[r2SCAN meta-GGA] Ba4Ni3C5 (C2/m): average Bader volume of Ba = 27.2 Å^3, average Bader volume of Ni = 18.6 Å^3, average Bader volume of C = 15.2 Å^3
[r2SCAN meta-GGA] orthorhombic Mg₂RhZn (Cmcm): average Bader volume of Mg = 6.4 Å^3, average Bader volume of Rh = 34.5 Å^3, average Bader volume of Zn = 18.9 Å^3
[r²SCAN+rVV10] monoclinic PbTcO₄I (C2/m): average Bader volume of Pb = 23.7 Å^3, average Bader volume of Tc = 11.1 Å^3, average Bader volume of O = 17.9 Å^3, average Bader volume of I = 46.6 Å^3
[r2SCAN meta-GGA] tetragonal Sr₂Cu₄GaGe₃ (P4̄m2): average Bader volume of Sr = 17.8 Å^3, average Bader volume of Cu = 16.2 Å^3, average Bader volume of Ga = 18.3 Å^3, average Bader volume of Ge = 21.5 Å^3